Hf-Ti-Zr-O glass (cation ratio Hf:Ti:Zr = 50:30:20) was studied in r2SCAN+rVV10 (remark: a learned potential made the glass), where its mass per unit volume equals 7.021 g/cc, its E-modulus equals 133 GPa, its average cation coordination number equals 6.17, its average bond length equals 2.068 Å and its formation energy relative to the pure elements equals -3.58 eV atom⁻¹.

Te-Ge-Se glass (21 at.% Ge and 9 at.% Se, balance Te) was studied in r2SCAN+rVV10 (remark: a learned potential made the glass), where its mass per unit volume equals 5.331 g/cc, its E-modulus equals 19.4 GPa, its average coordination number Z equals 2.50, its average bond length equals 2.667 Å and its formation energy relative to the pure elements equals 0.0423 eV atom⁻¹.

SiBON glass (28.9 at.% Si, 10.1 at.% B, 37.2 at.% O and 23.8 at.% N) was studied in r2SCAN+rVV10 (remark: a learned potential made the glass), where its mass per unit volume equals 2.451 g/cc, its E-modulus equals 115 GPa, its average cation coordination number equals 3.74, its average bond length equals 1.624 Å and its formation energy relative to the pure elements equals -2.03 eV atom⁻¹.

Within r2SCAN+rVV10, amorphous Ge50Si50 oxide (remark: a learned potential made the glass) is found to have a mass per unit volume of 2.931 g/cc, an E-modulus of 55.8 GPa, an average cation coordination number of 4.02, an average bond length of 1.685 Å and a formation energy relative to the pure elements of -2.34 eV atom⁻¹.

Within DFT (r2SCAN), Zr-B-Ir-Cu glass (32 at.% B, 18 at.% Ir and 10 at.% Cu, balance Zr) (remark: a learned potential made the glass) is found to have a mass per unit volume of 8.990 g/cc, an average coordination number Z of 11.0, an average bond length of 2.729 Å and a formation energy relative to the pure elements of -0.490 eV atom⁻¹.

Within DFT (r2SCAN), Ni-Fe-B glass (36 at.% Fe and 24 at.% B, balance Ni) (remark: a learned potential made the glass) is found to have a mass per unit volume of 7.759 g/cc, an average coordination number Z of 12.0, an average bond length of 2.404 Å and a formation energy relative to the pure elements of -0.0443 eV atom⁻¹.

Co-Ni-Fe-B glass (26 at.% Ni, 23 at.% Fe and 20 at.% B, balance Co) was studied in DFT (r2SCAN) (remark: a learned potential made the glass), where its mass per unit volume equals 8.043 g/cc, its average coordination number Z equals 12.1, its average bond length equals 2.421 Å and its formation energy relative to the pure elements equals 0.00307 eV atom⁻¹.

amorphous Si60Al40 oxynitride with 5% N was studied in r2SCAN+rVV10 (remark: a learned potential made the glass), where its mass per unit volume equals 2.517 g/cc, its E-modulus equals 89.8 GPa, its average cation coordination number equals 4.10, its average bond length equals 1.693 Å and its formation energy relative to the pure elements equals -2.90 eV atom⁻¹.

Within r2SCAN+rVV10, amorphous Sb27Se50Te23 (remark: a learned potential made the glass) is found to have a mass per unit volume of 5.324 g/cc, an E-modulus of 19.6 GPa, an average bond length of 2.681 Å and a formation energy relative to the pure elements of -0.0860 eV atom⁻¹.

zinc gallium oxide glass (Zn$_{0.79}$Ga$_{0.21}$O$_{1.105}$) was studied in r2SCAN+rVV10 (remark: a learned potential made the glass), where its mass per unit volume equals 5.327 g/cc, its E-modulus equals 83.9 GPa, its average cation coordination number equals 4.13, its average bond length equals 1.957 Å and its formation energy relative to the pure elements equals -1.64 eV atom⁻¹.

Se-P glass (8 at.% P, balance Se) was studied in r2SCAN+rVV10 (remark: a learned potential made the glass), where its mass per unit volume equals 4.050 g/cc, its E-modulus equals 11.9 GPa, its average coordination number Z equals 2.08, its average bond length equals 2.339 Å and its formation energy relative to the pure elements equals 0.0774 eV atom⁻¹.

Within r2SCAN+rVV10, bismuth tantalum zirconium oxide glass (Ta/(Bi+Ta+Zr) = 0.34, Zr/(Bi+Ta+Zr) = 0.29) (remark: a learned potential made the glass) is found to have a mass per unit volume of 7.677 g/cc, an E-modulus of 88.4 GPa, an average cation coordination number of 5.94, an average bond length of 2.148 Å and a formation energy relative to the pure elements of -2.70 eV atom⁻¹.

Within DFT (r2SCAN), Ti-Y glass (36 at.% Y, balance Ti) (remark: a learned potential made the glass) is found to have a mass per unit volume of 4.561 g/cc, an average coordination number Z of 11.8, an average bond length of 3.142 Å and a formation energy relative to the pure elements of 0.209 eV atom⁻¹.

magnesium silicon aluminum oxide glass (Si/(Mg+Si+Al) = 0.35, Al/(Mg+Si+Al) = 0.29) was studied in a learned potential, where its density (d) equals 2.680 g/cc, its number density equals 80.03 atoms/nm³ and its average cation coordination number equals 4.351.

Within r2SCAN+rVV10, aluminum silicon boron oxide glass (Si/(Al+Si+B) = 0.3, B/(Al+Si+B) = 0.22) (remark: a learned potential made the glass) is found to have a mass per unit volume of 2.506 g/cc, an E-modulus of 84.4 GPa, an average cation coordination number of 4.00, an average bond length of 1.673 Å and a formation energy relative to the pure elements of -2.94 eV atom⁻¹.

S-Sb-Ge-Te glass (22 at.% Sb, 15 at.% Ge and 13 at.% Te, balance S) was studied in r2SCAN+rVV10 (remark: a learned potential made the glass), where its mass per unit volume equals 3.974 g/cc, its E-modulus equals 18.0 GPa, its average coordination number Z equals 2.57, its average bond length equals 2.456 Å and its formation energy relative to the pure elements equals -0.195 eV atom⁻¹.

Within DFT (r2SCAN), Fe-B-Co-Hf glass (29 at.% B, 29 at.% Co and 10 at.% Hf, balance Fe) (remark: a learned potential made the glass) is found to have a mass per unit volume of 8.869 g/cc, an average coordination number Z of 11.9, an average bond length of 2.459 Å and a formation energy relative to the pure elements of -0.119 eV atom⁻¹.

Within r2SCAN+rVV10, LaZrON glass (20.5 at.% La, 17.5 at.% Zr, 54.6 at.% O and 7.4 at.% N) (remark: a learned potential made the glass) is found to have a mass per unit volume of 5.916 g/cc, an E-modulus of 99.5 GPa, an average cation coordination number of 6.41, an average bond length of 2.338 Å and a formation energy relative to the pure elements of -3.44 eV atom⁻¹.

SiBON glass (21.7 at.% Si, 16.4 at.% B, 49.5 at.% O and 12.4 at.% N) was studied in r2SCAN+rVV10 (remark: a learned potential made the glass), where its mass per unit volume equals 2.244 g/cc, its E-modulus equals 72.7 GPa, its average cation coordination number equals 3.53, its average bond length equals 1.557 Å and its formation energy relative to the pure elements equals -2.38 eV atom⁻¹.

Ge-Se-Te glass (32 at.% Se and 32 at.% Te, balance Ge) was studied in r2SCAN+rVV10 (remark: a learned potential made the glass), where its mass per unit volume equals 4.832 g/cc, its E-modulus equals 19.0 GPa, its average coordination number Z equals 2.73, its average bond length equals 2.525 Å and its formation energy relative to the pure elements equals -0.0659 eV atom⁻¹.

Co-Fe-B-Ta glass (36 at.% Fe, 7 at.% B and 7 at.% Ta, balance Co) was studied in DFT (r2SCAN) (remark: a learned potential made the glass), where its mass per unit volume equals 9.146 g/cc, its average coordination number Z equals 12.4, its average bond length equals 2.541 Å and its formation energy relative to the pure elements equals 0.0513 eV atom⁻¹.

Sb-Te-As-P glass (30 at.% Te, 19 at.% As and 15 at.% P, balance Sb) was studied in r2SCAN+rVV10 (remark: a learned potential made the glass), where its mass per unit volume equals 5.503 g/cc, its E-modulus equals 26.2 GPa, its average coordination number Z equals 2.81, its average bond length equals 2.707 Å and its formation energy relative to the pure elements equals 0.0839 eV atom⁻¹.

Within DFT (r2SCAN), Fe-B-C glass (29 at.% B and 9 at.% C, balance Fe) (remark: a learned potential made the glass) is found to have a mass per unit volume of 6.980 g/cc, an average bond length of 2.354 Å and a formation energy relative to the pure elements of 0.0639 eV atom⁻¹.

Within r2SCAN+rVV10, Se-Ge glass (15 at.% Ge, balance Se) (remark: a learned potential made the glass) is found to have a mass per unit volume of 4.236 g/cc, an E-modulus of 14.0 GPa, an average coordination number Z of 2.30, an average bond length of 2.373 Å and a formation energy relative to the pure elements of -0.0452 eV atom⁻¹.